Simulation summary

Sc3CoIn2 in P4/mmm, +2.4% biaxial strain in the (110) plane by HSE06 => volume 21 Å³/atom
cubic HfFeIrAl in F-43m, cubic, in the unit cell of HfFeIrIn by revTPSS => magnetic moment 0.0 μB/atom
tetragonal TaIr2Cu in P4/mmm, tetragonal, in the unit cell of TaCo2Cu by SCAN => density of states within about 0.2 eV of the Fermi level 0.135 states/eV per atom
orthorhombic NaLi2Sb in Amm2, orthorhombic by SevenNet-0 (machine-learned potential) => volume 30 Å³/atom
cubic Sr3GeO5 in P-43m, cubic, in the unit cell of Ba3GeO5 by HSE12 => computed smallest direct gap 3.922 eV
cubic K3VSe4 in I-43m, cubic by LDA (remark: without LO-TO splitting) => highest zone-center phonon 366 cm-1
monoclinic ordered Rb1.25K0.75S in Pm, monoclinic by r²SCAN => formation energy -1.2 eV/atom
trigonal TaWMo2N4 in P-3m1, trigonal by r2SCAN+SOC => formation energy -0.5 eV/atom
orthorhombic CN in Pnnm, orthorhombic, biaxially strained by +0.5% in the (010) plane by PET-OMAD-S (machine-learned potential) => volume 6 Å³/atom
tetragonal Zr2ZnGa in P4/mmm, tetragonal by PBEsol => resistivity times mean free path, ρλ (mean over directions) 11.05 10⁻¹⁶ Ω m², resistivity times mean free path, ρλ (in the basal plane) 8.667 10⁻¹⁶ Ω m², resistivity times mean free path, ρλ (along c) 24.54 10⁻¹⁶ Ω m², Poisson's ratio (Hill average) 0.330, longitudinal speed of sound in a polycrystal 4.844 km/s, transverse speed of sound in a polycrystal 2.440 km/s
tetragonal TiNi2Si2 in I4/mmm, tetragonal by HSEsol => density of states within about 0.2 eV of the Fermi level 0.512 states/eV per atom
orthorhombic Hf2MgN in Cmcm, orthorhombic by PBEsol => lowest optical phonon at the zone centre (negative if imaginary) 58.32 cm⁻¹
tetragonal TiIr4Al3 in I4/mmm, tetragonal by r²SCAN => density of states within about 0.2 eV of the Fermi level 0.294 states/eV per atom, shear modulus (Hill average) 119.9 GPa, Young's modulus (Hill average) 310.0 GPa, elastic constant C11 392.5 GPa, elastic constant C12 172.4 GPa, elastic constant C13 196.2 GPa
wurtzite AlN, biaxially strained by -0.75% in the (11-20) plane by PBE0 => computed smallest direct gap 6.405 eV [experiment: unstrained AlN (hexagonal, P63mc): band gap = 5.9 eV (293 K)]
Cs2HgClBr3 in Immm, +1% biaxial strain in the (100) plane, other dimensions held by TASK => computed band gap 2.2 eV
tetragonal SrAuSn2Si in I4mm, tetragonal by r²SCAN => density 7.441 g/cm³, mean distance to the nearest neighbour 2.799 Å, lattice constant a 4.770 Å, lattice constant c 10.79 Å, mean distance from the Au site to its first shell of neighbours 2.411 Å